HSE06 predicts that the CsNa₂H₃(100) surface [#71] (film thickness 8.2 Å) has a calculated band gap of 3.77 eV.
r2SCAN+rVV10 gives a vanadium substitutional on In in InGaZnO₄ (indium gallium zinc oxide) [#160] (1/4 substitution) a calculated widest gap near the Fermi level of 1.383 eV and a calculated gap between filled and empty levels of 0.462 eV. As measured, undoped InGaZnO4 (R-3m) has a band gap of 3.5 eV (single crystal).
PBEsol predicts that neutral La on the Ba site in BaLa₂Se₃ [#164] (supercell of 24 atoms) has a density of states within about 0.4 eV of the Fermi level of 0.541 states/eV per atom.
r²SCAN gives a Se substitutional on Sb in Ga₄NP₂Sb [#25] (1/4 substitution) a density of states within about 0.4 eV of the Fermi level of 0.119 states/eV per atom.
PET-OMat-S (machine-learned potential) predicts that the LaAg₃Sb₂(101̄0) surface [#164] (film thickness 8.0 Å) has a surface energy of 0.68 J/m2.
LDA gives the Ru₄Ni₃(001) surface [#12] (film thickness 7.6 Å) a work function of 4.78 eV.
MS-B86bl gives the Ag₃Te₂(001) surface [#113] (film thickness 10.2 Å) (remark: doubtful: it includes the strain energy of another functional's geometry) a surface energy of 0.15 J/m2.
r²SCAN gives neutral interstitial C in YTa₂N₄ [#63] (supercell of 42 atoms) a density of states within about 0.4 eV of the Fermi level of 0.022 states/eV per atom.
PBEsol predicts that the IrPt₃Ni₃(101̄1) surface [#148] (film thickness 11.0 Å) has a work function of 5.40 eV.
r²SCAN predicts that RhPtAl₂ [#65] has a lattice constant a of 5.746 Å, a lattice constant b of 6.580 Å and a lattice constant c of 2.923 Å.
r²SCAN predicts that the In₆P₅As(100) surface [#5] (film thickness 6.3 Å) has a calculated smallest direct gap of 0.843 eV.
MS-B86bl gives a Nb substitutional on Co in gamma′-TaCo₃ (1/24 substitution) (remark: doubtful: it includes the strain energy of another functional's geometry) a substitution energy of 1.60 eV.
PET-MAD-S 1.6 (machine-learned potential) gives Cd₃Zn₂SeTe₄ [#44] a formation energy of -0.61 eV/atom.
rSCAN predicts that a neutral Sn vacancy (site 4 of 4) in SrY2Sn9 [P4/mmm] (24-atom cell) has a density of states within about 0.4 eV of the Fermi level of 0.450 states/eV per atom.
mBEEF gives a Mo substitutional on Mn in Mn₃Co [#194] (1/18 substitution) (remark: doubtful: it includes the strain energy of another functional's geometry) a substitution energy of 0.14 eV.
rVV10 gives a two-dimensional structure of LuOBr (lutetium oxide bromide) [#166] (1-layer slab) an ionization energy of 7.17 eV.